compound & symmetry & theory & remark & formation energy [eV/atom] \\
\hline
Au$_2$Y$_3$Ge & P4/mmm & rev-vdW-DF2 & doubtful: it includes the strain energy of another functional's geometry & -0.85 \\
Al$_3$NiMn$_2$ & P4/mmm & DFT (LDA) & doubtful: it includes the strain energy of another functional's geometry & -0.35 \\
Sn$_4$NiCo$_2$ & R$\bar{3}$m & MACE-MPA-0 (machine-learned potential) & - & -0.07 \\
La$_2$OTe$_2$ & Ibam & DFT (r2SCAN) & - & -2.55 \\
Ta$_2$SrS$_6$ & P$\bar{3}$1m & MACE-MPA-0 (machine-learned potential) & - & -1.15 \\
Ni$_2$W & Cmcm & mBEEF & - & -0.06 \\
In$_2$ZnO$_4$ & Cmcm & hybrid DFT (HSE06) & - & -1.43 \\
half-Heusler IrNbGe & - & DFT-PBEsol & - & -0.62 \\
La3Y2Ta2O12 & Cm & hybrid DFT (HSE06) & - & -3.41 \\
Y$_4$ScN$_5$ & I4/m & PET-MAD-S 1.6 (machine-learned potential) & - & -2.01 \\
Ga$_2$BAs$_3$ & P3m1 & DFT-PBEsol & - & -0.04 \\
GaTiB & P$\bar{6}$m2 & OFR2 & - & -0.32 \\
MgHg2Te3 & P3m1 & hybrid DFT (HSE06) & - & -0.52 \\
CuTiGe & P$\bar{6}$2m & DFT (LDA) & doubtful: it includes the strain energy of another functional's geometry & -0.47 \\
InZnZr$_2$ & I4/mmm & BEEF-vdW & - & -0.25 \\
PbAg2SiS3Se & P1 & PET-OMAD-S (machine-learned potential) & - & -0.41 \\
Ca$_3$LiTlO$_4$ & Cm & DFT (r2SCAN) & - & -2.40 \\
PdMo$_2$Ti$_3$ & P4/mmm & WC & doubtful: it includes the strain energy of another functional's geometry & -0.31 \\
In$_3$AuSr$_2$ & Cm & r2SCAN+SOC & - & -0.67 \\
Na$_2$K$_2$GeO$_4$ & C2/m & DFT (LDA) & - & -1.69 \\
IrTlTe$_2$ & P$\bar{3}$m1 & DFT (r2SCAN) & - & -0.30 \\
CdNaRbSe$_2$ & I$\bar{4}$m2 & DFT-PBEsol & - & -0.91 \\
Sn$_4$Pt & Ccce & optB88-vdW & doubtful: it includes the strain energy of another functional's geometry & -0.26 \\
PdKCsBr$_4$ & I$\bar{4}$m2 & DFT-PBEsol & - & -1.30 \\
Rh$_3$HfTi$_2$ & P4/mmm & DFT (LDA) & doubtful: it includes the strain energy of another functional's geometry & -0.77 \\
In$_5$AgLa & P4/mmm & vdW-DF3-opt1 & - & -0.31 \\
BiSnPd$_4$ & F$\bar{4}$3m & WC & - & -0.15 \\
Pb$_3$ZnS$_3$Se & R3m & BEEF-vdW & - & -0.55 \\
Au$_2$MgCaSi & I$\bar{4}$m2 & PBEsol+D3 & - & -0.58 \\
Ag$_2$BeSiTe$_4$ & I$\bar{4}$ & LAK & - & -0.19 \\
PbSnSe2 & P4/nmm & DFT-PBEsol & - & -0.49 \\
MgZrNi4 & F-43m & MACE-MPA-0 (machine-learned potential) & - & -0.42 \\